First-principles data

Calculations on Ba1 O6 Pd2 Ra3 (space group C2, No. 5) with GAM yield a N(E) within ~0.4 eV of EF of 0.312 states/eV per atom.
Calculations on GeO (germanium monoxide) (space group Fm-3m, No. 225) with r2SCAN+rVV10 yield an atomic volume of 13.1 Å^3/atom.
Calculations on Ag1 Au1 Hf8 Rh2 (space group I4/mmm, No. 139) with MACE-MPA-0 (machine-learned potential) yield a ΔEf of -0.46 eV per atom.
With PBEsol+DMFT, we obtain for MnCr2Se4 (space group P-1) (-2% biaxial strain in the (001) plane) a calculated bandgap of 0.29 eV.
With PET-OMat-S (machine-learned potential), we obtain for Ba2 Se1 Te1 (space group R-3m, No. 166) an atomic volume of 40.8 Å^3/atom.
With DFT (r2SCAN), we obtain for Mn3SnGe2 (space group P6/mmm) a unit cell dimension a of 5.281 Å, a unit-cell parameter c of 4.016 Å, a density ρ of 7.340 g/cm3 and a nearest-neighbor distance averaged over all atoms of 2.541 Å.
With r2SCAN+rVV10, we obtain for Mo4 S1 Se5 Te2 (space group Pm, No. 6) a ΔEf of -0.66 eV per atom.
With DFT (r2SCAN), we obtain for TaTiZn4 (space group Pmmm) an atomic volume of 15.0 Å^3/atom.
Calculations on Au4Zn3 (space group I4/mmm) with hybrid DFT (HSE06) yield a calculated bandgap of 0.00 eV.
With DFT (PBEsol), we obtain for Al1 In3 N1 Sb3 (space group Cm, No. 8) a frequency of the lowest Γ-point optical mode (negative values denote imaginary frequencies) of 15.04 cm-1.
Calculations on MoBr6 (space group P-31m) (at 1.5 GPa) with HISS yield a calculated bandgap of 0.81 eV.
Calculations on Al2 As1 Bi1 Te4 (space group P2/m, No. 10) with DFT-LDA yield a ΔEf of -0.08 eV per atom.
Calculations on CuCd2GaS4 (space group I-4) with DFT (PBEsol) (remark: doubtful: two programs disagree under PBEsol) yield an atomic volume of 21.2 Å^3/atom.
With r2SCAN+D3(BJ), we obtain for Al1 Se2 (space group P-1, No. 2) (remark: doubtful) a b-axis lattice constant of 5.450 Å.
With DFT (r2SCAN), we obtain for Al1 As8 Ga3 In4 (space group P-4m2, No. 115) a frequency of the lowest Γ-point optical mode (negative values denote imaginary frequencies) of 36.54 cm-1, an isotropic average of the lattice thermal conductivity tensor at 300 K of 17.52 W/mK, a lattice thermal conductivity perpendicular to the c axis at 300 K of 19.88 W/mK, a c-axis lattice thermal conductivity at 300 K of 12.82 W/mK and a mean κ_lat of the monoisotopic crystal at T = 300 K of 17.60 W/mK.
Calculations on Ga2 Se1 Si1 (space group I-42d, No. 122) with PBEsol+D3(BJ) yield an atomic volume of 22.7 Å^3/atom.